Simulation summary

An aluminum vacancy in alpha-alumina (charge 0, spin 3/2, about C3 symmetry, nucleus: Al with 6 O at 1.84 to 1.99 Å, 1.87 Å from the atom with the most spin, mean of 3 alike) was studied in DFT-HSE06 (remark: the ground state is unsure), where its quadrupole coupling eQVzz/h of ²⁷Al equals -2.18 MHz, its field-gradient asymmetry η equals 0.39, its net spin on the atom (in its Voronoi cell) equals -0.004 electrons, its net s spin on the atom (in its PAW sphere) equals -0.002 electrons and its net p spin on the atom (in its PAW sphere) equals -0.004 electrons. The band of the Si-H stretch of SiH2 bonded to C and Ge (2 modes per cell) at the reacting site after the step SiH3CH3(g) → SiH2CH3* + H* (at the two atoms of one dimer (bare Si and bare Ge)) on (2×1) reconstruction of clean Si(001) (2.4 nm² surface cell) was studied in DFT-PBEsol (remark: the product may have lower forms), where its harmonic wavenumber (intensity-weighted mean) equals 2125 cm-1. H2 adsorbed on TiN(111), with a full layer of O in the places of the next N, and H on one O in three, carrying the product of O-H* + RuO4 → O* and (RuO4·H)* (0.93 nm² slab cell, gas phase at 10 Pa) was studied in transition-state theory on optB88-vdW//r2SCAN+rVV10 (remark: not checked against measurements; a structure isn't fully relaxed; includes a rearrangement of the surface; the adsorbed molecule has a nearly broken bond; the reference surface relaxed to a lower form), where its log10 of the equilibrium fractional coverage by the intact molecule, ignoring reactions (250 °C) equals -2.3. Within r2SCAN+rVV10, a wurtzite GaN (101̄0) slab model (space group P63mc, 7 cation layers, no substrate) (without adsorbed species) (remark: not checked against measurements; the k-mesh can miss a band edge) is found to have an ionisation energy (mean of both faces) of 5.92 eV, an electron affinity (mean of both faces) of 3.93 eV and a calculated band gap (counting any surface states) of 2.00 eV. Within HSE06 on r2SCAN geometries, the Si vacancy at the C core of the Frank partial of vacancy type in silicon carbide (SiC) (space group P6₃mc, no. 186) (4H, 1/4[0001] Burgers vector, ⟨11-20⟩ line, (0001) fault, lowest core configuration found, one defect per 12.3 Å of dislocation line) (remark: not checked against measurements; a neighbour fills the vacancy at the core or in the bulk) is found to have a most stable charge state (at the core, Fermi level at mid-gap) of 0.00 e, a most stable charge state (in the bulk, Fermi level at mid-gap) of 1 e, a transition level above the bulk valence band (+2/+1, at the core) of 1.17 eV, a transition level above the bulk valence band (+1/0, at the core) of 1.23 eV, a transition level above the bulk valence band (0/-1, at the core) of 1.85 eV and a transition level above the bulk valence band (+2/+1, in the bulk) of 1.32 eV. Within B2GP-PLYP-D3(BJ)//ωB97X-D3(BJ), the dissociative attachment of a free electron to NbO(OH)₃ (gas phase, products Nb(OH)₃⁻ and O) (remark: not checked against measurements; spin-contaminated) is found to have a thermochemical threshold energy at 0 K of 7.76 eV. Within DD-PBE0 on HSE06 geometries, nitrogen at an interstitial site in zinc oxide (ZnO) (charge +2, spin 1/2, about Cs symmetry, nucleus: O with 4 Zn at 1.93 to 1.98 Å, 4.17 Å from the atom with the most spin, mean of 2 alike) (remark: this charge is never the stable one) is found to have an isotropic ¹⁷O hyperfine coupling a of -2.49 MHz, an axial ¹⁷O hyperfine coupling b (A∥ = a + 2b) of -0.76 MHz and a net spin on the atom (in its Voronoi cell) of 0.004 electrons. An In atom (bonded to 6 O at 2.09 to 2.40 Å) in amorphous InGaZnO4 (cooled at 3 K/ps) (defect-free, quenched sample 3) was studied in HSE06 on r2SCAN geometries (remark: such values missed their lab check, which had only other elements; a learned potential made the glass), where its quadrupole coupling C_Q of ¹¹⁵In equals 209 MHz. a single Sb adatom at a close-packed step of Mo(110) was studied in transition-state theory on PBEsol with r2SCAN+rVV10's prefactor (remark: the same calculation in r2SCAN+rVV10 missed its lab check on barriers), where its rate per path of descending the step by a hop (25 °C) equals 0.0010 s⁻¹, its rate per path of descending the step by a hop (100 °C) equals 1.2 s⁻¹, its rate per path of descending the step by a hop (250 °C) equals 3600 s⁻¹ and its rate per path of descending the step by a hop (400 °C) equals 310000 s⁻¹. Within DFT-r2SCAN, an O atom (bonded to 4 Zn; 2.68 Å from the defect) at an O vacancy holding two H (charge 0; as two H on metals; the missing O was bonded to 1 In and 3 Zn; nearest metals Zn at 2.0 Å, Zn at 2.1 Å, In at 2.4 Å, Zn at 2.6 Å and Zn at 2.6 Å) in amorphous In-Zn oxide (In:Zn = 1:5) (remark: such values missed their lab check; a learned potential made the glass) is found to have a quadrupole coupling C_Q of ¹⁷O of 2.09 MHz and a field-gradient asymmetry η of 0.76. Within harmonic transition-state theory on RPBE//rev-vdW-DF2, the reaction Rh(C2H5)F3* → Rh(C2H5)F2* + F* on Al/Rh-terminated RhAl(110) is found to have a log10 of the forward rate constant in s⁻¹ (200 °C) of 11.8, a log10 of the forward rate constant in s⁻¹ (300 °C) of 12.2, a log10 of the forward rate constant in s⁻¹ (400 °C) of 12.4 and a log10 of the backward rate constant in s⁻¹ (300 °C, per site at unit coverages) of 6.9. P_Rh in RhSi(011) (structure type MnP, Si termination, depth 0.8 Å) (c > a > b cell setting, P does not stay on the site when relaxed) was studied in RPBE on rescaled rev-vdW-DF2 geometries (remark: the same calculation in rev-vdW-DF2 missed its lab check on pure metals; metastable, as the impurity lies lower away from the site), where its substitution energy (P taken from gaseous PH3 minus 3/2 H2, Rh returned to solid Rh) equals 1.94 eV. Within DFT-PBEsol, H migration by the interstitial mechanism in fluorite-type CoSi2 (space group Fm-3m) (path: the lowest for long-range travel) (remark: not checked against measurements) is found to have a migration barrier of 0.30 eV, a migration volume (positive if pressure raises the barrier) of 1.2 Å³, a slope of the migration barrier with tensile biaxial strain in the (001) plane (minimum over orientations) of -82 meV/%, a slope of the migration barrier with tensile biaxial strain in the (001) plane (maximum over orientations) of 130 meV/%, a slope of the migration barrier with tensile strain under uniaxial stress along [100] (minimum over orientations) of -91 meV/% and a slope of the migration barrier with tensile strain under uniaxial stress along [100] (maximum over orientations) of 40 meV/%. Within optB88-vdW//r2SCAN+rVV10, the reaction [C2H5S]* + HfCl4 → Cl* + [C2H5S]HfCl3 at a full inhibitor layer of ethanethiol (bound by EtSH → C2H5S* + ½ H2; 6.1 per nm²) on bare W(110) (1.48 nm² cell) (remark: not checked against measurements; the separated products may be too high) is found to have a reaction energy (from the separated reactants to the separated products) of 1.57 eV. The reaction Hf(py)2* + 4 F* → Hf vacancy + HfF4(py)2(g) (py = pyridine) at a top Hf atom (originally bonded to 5 F and 1 O) on amorphous-phase HfO₂, θ(F) = 6.7 nm⁻² (1.19 nm² supercell) was studied in RPBE//r2SCAN+rVV10 (remark: not checked against measurements; a state may be metastable; one patch of a glass that a learned potential made; the surface is metastable, as it has a lower form), where its desorption energy of the etch product equals 0.98 eV. A Cl atom (bonded to 3 Ru of the surface; one of 3 alike) of reacted MoOCl4 (split into ClMoO (on Ru) and 3 × Cl (on Ru)) on bare Ru(0001) (coverage 0.99 per nm²) was studied in RPBE ΔSCF on r2SCAN+rVV10 geometries (remark: not checked against measurements; other products may be lower), where its core-level Cl 2p3/2 binding-energy shift (relative to Cl bonded to Mo in gaseous MoOCl4, after adding the adsorbate-free surface's work function) equals -1.91 eV. Within DFT-r2SCAN, antipolar orthorhombic HfO₂ (space group Pbca) in which lanthanum and scandium substitute for 3.12% and 3.12% of the cations, respectively, and 1.56% of the oxygen sites are left empty to compensate (fully relaxed Hf₃₀LaScO₆₃ supercell, one special quasi-random structure) (remark: not checked against measurements) is found to have a calculated band gap (counting any defect levels) of 4.26 eV. gaseous TiFCl3 (name: trichlorofluorotitanium) was studied in B2GP-PLYP-D3(BJ)//ωB97X-D3(BJ), where its vertical ionization energy equals 11.83 eV. Within ωB97M-V//ωB97X-D3(BJ), the gas-phase dissociative ionization e⁻ + Co(CO)2(NO)(NCMe) → Co(CO)2(NO) + MeCN⁺ + 2 e⁻ (NCMe: acetonitrile) (remark: not checked against measurements; spin-contaminated) is found to have a thermochemical threshold energy at 0 K of 12.74 eV. Within DFT-PBEsol, hydrogen at an interstitial site complexed with a phosphorus-for-selenium substitution in 2H-tungsten diselenide (space group P6₃/mmc, no. 194) (2H polytype, lattice parameters from experiment, C3v defect in the 0 charge state) is found to have a bond length P-H (at the defect) of 1.429 Å. An In atom (with a share of the trapped electrons; neighbours O at 2.12, 2.17, 2.26 and 2.28 Å; nearest metal Ga at 2.64 Å; 1.74 Å from the defect) at an O vacancy (charge 0; the missing O was bonded to 1 In and 2 Ga; nearest metals Ga at 1.4 Å, In at 1.7 Å, Ga at 2.9 Å, Zn at 3.3 Å and Ga at 3.4 Å) in amorphous phase of In-Ga-Zn-O with 1:2:1 cation stoichiometry was studied in DFT-r2SCAN (remark: not checked against measurements; a learned potential made the glass; with the core hole its sign may differ), where its initial-state In 1s binding-energy shift (relative to its element's mean in the defect-free film) equals -0.07 eV and its initial-state In 1s binding-energy shift (relative to the same atom without the defect) equals 0.01 eV. One H2O molecule in non-crystalline TiO₂ was studied in r2SCAN on r2SCAN+rVV10 geometries (remark: not checked against measurements; a learned potential made the glass; for the intact gas, which may also react with the glass), where its solution energy at the lowest site (from the free gas, negative if bound, median over 5 cells) equals -0.51 eV. N_O in amorphous In-Ga oxide (In:Ga = 1:5) (O site originally coordinated by three Ga atoms at 1.80, 1.85 and 1.95 Å) was studied in DD-PBE0 (remark: a learned potential made the glass; not checked against measurements, and a related check on crystals missed; a single hole may be bound too weakly; one site in one model), where its transition level below conduction band (+1/0) equals 2.51 eV, its transition level below conduction band (0/-1) equals 1.31 eV, its transition level above valence band (+1/0) equals 1.86 eV and its transition level above valence band (0/-1) equals 3.07 eV. Within r2SCAN + Landauer transport, interstitial oxygen at the asymmetric 35.4° Σ27 grain boundary (1 4̄ 1)/(1̄1 4̄ 5) in face-centred cubic copper (rank 12 among 91 sites, lowest MLIP energy first, solute density 1.23 nm⁻²) (remark: this method missed its lab check on pure metals' clean boundaries; the solute changed the boundary's structure) is found to have a specific resistance added to the clean boundary's of 0.129 fΩ m², a specific resistance of 0.296 fΩ m², a mean electron reflection probability of 25.1 % and a Landauer conductance per area of 0.8469 ×10¹⁵ S/m². wurtzite Al₀.₆₇Sc₀.₃₃N doped with 16.7% B on the cation sites ((0001) film, equibiaxial strain -1%, one SQS realization, cell contents Al₂₄Sc₁₆B₈N₄₈) was studied in DFT (LDA) (remark: the same calculation in HSE06 missed its lab check), where its calculated band gap (counting any defect levels) equals 2.20 eV. An O atom (bonded to 2 In and 1 Ga at 1.85 to 2.09 Å) in amorphous phase of In-Ga-Zn-O with 1:3:2 cation stoichiometry (quenched sample no. 4, free of defects) was studied in LAK on r2SCAN geometries (remark: such values missed their lab check; a learned potential made the glass), where its quadrupole coupling C_Q of ¹⁷O equals 4.15 MHz. Within r2SCAN+rVV10, a C atom (in C2H7AlN; bonded to 2 H, C and Al) of the adsorbed product of the step O-AlEt2* + NH3 → O-AlEt(NH2)* + C2H6 (earlier: AlEt3 monomer binds at O-H and loses Et as C2H6) on α-cristobalite SiO2(101) with 4.9 single silanols per nm² (coverage 0.61 per nm²) (remark: the product may have lower forms) is found to have a bond length C-H of 1.10 Å, a bond length C-C of 1.54 Å, a bond length C-Al of 1.95 Å and a height above the adsorbate-free surface's top heavy atom of 2.2 Å. [Ga(OH)₃(H₂O)₂] (solvent: water) (trigonal-bipyramidal geometry, singlet state) was studied in ωB97M-V/SMD//B3LYP-D4 with no outer waters, where its intrinsic atomic orbital charge on Ga equals 1.33 e, its mean intrinsic atomic orbital charge per hydroxide ligand equals -0.57 e, its mean intrinsic atomic orbital charge per water ligand equals 0.19 e and its intrinsic atomic orbital charge on the most positive H equals 0.437 e. Within r2SCAN + T-matrix and Boltzmann transport, an yttrium-for-gallium substitution in gallium phosphide (GaP) (uncharged defects, concentration 1×10^20 cm^-3) (remark: this method missed its lab check) is found to have a mean phonon-defect scattering rate from the force-constant change alone (0.5 THz) of 0.059 ns⁻¹, a mean phonon-defect scattering rate from the force-constant change alone (1 THz) of 1.2 ns⁻¹, a mean phonon-defect scattering rate from the force-constant change alone (1.5 THz) of 13 ns⁻¹, a mean phonon-defect scattering rate from the force-constant change alone (2 THz) of 210 ns⁻¹ and a mean phonon-defect scattering rate from the force-constant change alone (3 THz) of 78 ns⁻¹. Within PBE0-D3(BJ)/SMD//B3LYP-D4 with 12 explicit outer waters, [SnF₅(OH)]²⁻(aq) + HF(aq) ⇌ [SnF₆]²⁻(aq) + H₂O (remark: not checked against measurements, and ωB97M-V/SMD's mean absolute error on binding constants is 1.8 log units) is found to have a log10 of the equilibrium constant at 25 °C of 1.9. The reaction Ga* + 3 F* + 3 Hacac(g) → Ga vacancy + Ga(acac)3(g) + 3 HF(g) at a top Ga atom (originally bonded to 5 F) on non-crystalline GaF₃ (1.39 nm² supercell) was studied in ωB97M-V//r2SCAN+rVV10 (remark: r2SCAN+rVV10 missed its lab check on which materials etch; one site of one small amorphous model), where its overall reaction energy per atom removed equals 1.61 eV. the gas-phase reaction Hf(NMe2)4(NH3) → Hf(NMe2)4 + NH3 was studied in CCSD(T)//PBE0-D3(BJ) (remark: not checked against measurements), where its bond dissociation enthalpy at 298 K equals 43.4 kJ/mol.